clean α-Al2O3(0001), surface Al atom (bonded to 3 O, and to N of the adsorbate; 0.3 Å above the adsorbate-free surface's top heavy atom) beside intact adsorbed HNEt2, surface concentration Γ = 0.73 nm⁻² by r²SCAN+rVV10 → d_Al-O 1.72 Å, aluminum–nitrogen bond distance to the adsorbate 1.97 Å